Calculated properties

Sn₄SSe₇, Cl_Se center (site 7 of 7) in a sheet, 1 in 21 by SCAN+rVV10 (remark: doubtful: it includes the strain energy of another functional's geometry) => substitution energy E_sub -0.9 eV
Ca₂Cr₃O₈ in C2/m, monoclinic by r2SCAN (remark: doubtful: it includes the strain energy of another functional's geometry) => formation energy per atom -2.6 eV atom⁻¹
MnNiF6 in R-3, Ti substituting for Mn, 1 in 4 by optB88-vdW => total spin magnetic moment of the cell 17 Bohr magnetons, largest atomic spin magnetic moment 2.718 Bohr magnetons
SrPdGe3 in I4mm, Cu substituting for Pd, 1 in 5 by HSE06 => substitution energy E_sub 1.4 eV
Cu₄ZnCdGe₂S₄Te₄ in P1, triclinic by PBEsol => V/N 23 Å^3/atom
TaPd₂Cu in P4/mmm, tetragonal, (110) facet, 10.0 Å film by r2SCAN+SOC => surface formation energy 2.1 J/m^2
HfRhSn in P-62c, neutral O interstitial, 36-atom cell by PBEsol => electronic density of states near the Fermi level (within about 0.4 eV) 0.342 states/eV per atom
Ba2CuGe3 in Fmmm, neutral Ge vacancy (site 1 of 2), 24-atom cell, from the pure elements by LDA (remark: doubtful: it includes the strain energy of another functional's geometry) => ΔE_f 2.0 eV
Hf2AlSi2 in Immm, neutral Si vacancy, 30-atom cell, from the pure elements by PBEsol => ΔE_f 1.6 eV
AuAgF₆ in P312, trigonal by RS-DDH => calculated maximum gap around the Fermi energy 2.945 eV, calculated HOMO-LUMO gap 2.945 eV
Cs2CaI2Cl2 in I4/mmm by PBEsol (remark: doubtful: the cell and its end members may not have kept one structure) => mixing energy relative to Cs₂CaI₄ and Cs₂CaCl₄ in the I4/mmm structure 66.13 meV per atom
TiMoGa in I4mm, tetragonal, Zn_Ga center, 1 in 9 by PBEsol => substitution energy E_sub 0.9 eV